formula & space group & system & theory & remark & result & measured \\
\hline
ZrN (zirconium mononitride) & P6₃/mmc & -0.5% biaxial strain in the (11-20) plane & r2SCAN & - & near-Fermi-level density of states (DOS, window half-width ≈ 0.2 eV) 0.259 states/eV per atom; elastic strain energy 1.166 meV per atom; average in-plane stress (σxx + σyy)/2 (tensile > 0) -2.909 GPa & - \\
NbWO₄ & P6̄m2 & +1.5% biaxial strain in the (0001) plane, other dimensions held & r²SCAN+D3(BJ) & - & near-Fermi-level density of states (DOS, window half-width ≈ 0.2 eV) 0.413 states/eV per atom & - \\
Au (gold) & Fm3̄m & - & PBE & - & near-Fermi-level density of states (DOS, window half-width ≈ 0.2 eV) 0.293 states/eV per atom; mean carrier speed at the Fermi energy 13.24 10⁵ m/s & - \\
MoVN₂ & Pmm2 & - & PBE & - & near-Fermi-level density of states (DOS, window half-width ≈ 0.2 eV) 0.493 states/eV per atom; mean carrier speed at the Fermi energy 3.758 10⁵ m/s & - \\
Sr2TaSnO6 & P4/mmm & - & PBE & - & near-Fermi-level density of states (DOS, window half-width ≈ 0.2 eV) 0.122 states/eV per atom & - \\
KBiNb₂O₆ & P4/mmm & at 5 GPa & RPBE & - & near-Fermi-level density of states (DOS, window half-width ≈ 0.2 eV) 0.414 states/eV per atom & - \\
Sr₂RuSnO₆ & C2/m & - & LDA & - & near-Fermi-level density of states (DOS, window half-width ≈ 0.2 eV) 0.477 states/eV per atom; spin polarisation of the electronic states near the Fermi level -94.32 %; largest on-site spin moment 1.298 μ_B & - \\
Cu2NF & P-4m2 & - & PBEsol & - & near-Fermi-level density of states (DOS, window half-width ≈ 0.2 eV) 0.336 states/eV per atom; mean carrier speed at the Fermi energy 3.441 10⁵ m/s & - \\
PtCu₅ & P2/m & - & LDA & - & near-Fermi-level density of states (DOS, window half-width ≈ 0.2 eV) 0.320 states/eV per atom & - \\
Ge5C3 & P3m1 & - & optB86b-vdW & - & near-Fermi-level density of states (DOS, window half-width ≈ 0.2 eV) 0.336 states/eV per atom & - \\
TaW2 & Fmmm & +1.2% biaxial strain in the (001) plane & PBE & - & near-Fermi-level density of states (DOS, window half-width ≈ 0.2 eV) 0.473 states/eV per atom; mean carrier speed at the Fermi energy 7.236 10⁵ m/s; elastic strain energy 5.845 meV per atom; average in-plane stress (σxx + σyy)/2 (tensile > 0) 4.534 GPa & - \\
LuCu₅ & F4̄3m & -1% biaxial strain in the (001) plane & LDA & - & near-Fermi-level density of states (DOS, window half-width ≈ 0.2 eV) 0.529 states/eV per atom & - \\
Al₂PBr & R3̄m & - & LDA & - & near-Fermi-level density of states (DOS, window half-width ≈ 0.2 eV) 0.433 states/eV per atom & - \\
NbW₂Mo₂ & Fmmm & - & PBE & - & near-Fermi-level density of states (DOS, window half-width ≈ 0.2 eV) 0.488 states/eV per atom & - \\
AuGaAlSb₃ & Imm2 & - & PW91 & - & near-Fermi-level density of states (DOS, window half-width ≈ 0.2 eV) 0.403 states/eV per atom & - \\
CoB (cobalt monoboride) & Pnma & at 2.5 GPa & r2SCAN & doubtful & near-Fermi-level density of states (DOS, window half-width ≈ 0.2 eV) 0.175 states/eV per atom & - \\
Ag₂CuSn & P6̄m2 & - & PBE & - & near-Fermi-level density of states (DOS, window half-width ≈ 0.2 eV) 0.327 states/eV per atom & - \\
CoPt₂Si₆ & P3̄m1 & - & RPBE & - & near-Fermi-level density of states (DOS, window half-width ≈ 0.2 eV) 0.178 states/eV per atom & - \\
SnPbGe₂ & Pmm2 & +0.8% uniaxial strain along [001] & PBE & - & near-Fermi-level density of states (DOS, window half-width ≈ 0.2 eV) 0.208 states/eV per atom; elastic strain energy 0.176 meV per atom; σ (uniaxial, tension positive) 0.309 GPa & - \\
antiperovskite tetramanganese nitride & - & - & r2SCAN & - & near-Fermi-level density of states (DOS, window half-width ≈ 0.2 eV) 0.848 states/eV per atom; spin polarisation of the electronic states near the Fermi level -65.93 %; largest on-site spin moment 3.901 μ_B & ordered moment = 3.53 μB (antiperovskite, powder, for Mn, 300 K, corner site Mn(I), neutron diffraction) \\
Ni₃Cu₃Sn₂ & Pm & - & PBEsol & - & near-Fermi-level density of states (DOS, window half-width ≈ 0.2 eV) 0.484 states/eV per atom & - \\
AuSn & Pnma & - & r2SCAN & - & near-Fermi-level density of states (DOS, window half-width ≈ 0.2 eV) 0.398 states/eV per atom & - \\
CoMo & Pm3̄m & - & LDA & - & near-Fermi-level density of states (DOS, window half-width ≈ 0.2 eV) 1.976 states/eV per atom; mean carrier speed at the Fermi energy 2.750 10⁵ m/s; spin polarisation of the electronic states near the Fermi level -34.67 %; largest on-site spin moment 1.028 μ_B & - \\
GaSnC₂ & R3̄m & at 7.5 GPa & PBE & - & near-Fermi-level density of states (DOS, window half-width ≈ 0.2 eV) 0.459 states/eV per atom; mean carrier speed at the Fermi energy 6.316 10⁵ m/s & - \\